First-principles data

crystal & symmetry & case & method & remark & result \\
\hline
D019 MoCo3 & - & hafnium-on-molybdenum substitution, on 1 of 6 sublattice sites & PBEsol & - & density of states within about 0.4 eV of the Fermi energy 0.945 states/eV per atom; near-EF spin polarization -1.40 %; total magnetization of the cell 2.024 μB; largest atomic spin magnetic moment 0.166 μB \\
rutile VO2 & - & - & PBEsol & - & density of states within about 0.4 eV of the Fermi energy 0.541 states/eV per atom; near-EF spin polarization 69.68 %; largest atomic spin magnetic moment 0.862 μB \\
Sc8P3S4O & R-3m & - & OFR2 & - & density of states within about 0.4 eV of the Fermi energy 0.409 states/eV per atom \\
AgBi2F8 & C2/m & - & HSE06 & doubtful: the average over energy may be far from the value at the Fermi level itself, and can even change the other way & density of states within about 0.4 eV of the Fermi energy 0.102 states/eV per atom \\
Y3Fe4Ga4 & I-42m & neutral gallium vacancy, 33 atoms per supercell & HSE06 & - & density of states within about 0.4 eV of the Fermi energy 0.474 states/eV per atom; near-EF spin polarization -8.42 % \\
RuPtNi2Al2 & P4mm & neutral ruthenium vacancy, 24 atoms per supercell & r2SCAN+rVV10 & - & density of states within about 0.4 eV of the Fermi energy 0.734 states/eV per atom \\
Mg12In3Bi & P4/mmm & - & HSEsol & doubtful & density of states within about 0.4 eV of the Fermi energy 0.326 states/eV per atom \\
Zr3O & P6322 & bromine-on-oxygen substitution, on 1 of 6 sublattice sites & PBEsol & - & density of states within about 0.4 eV of the Fermi energy 0.713 states/eV per atom \\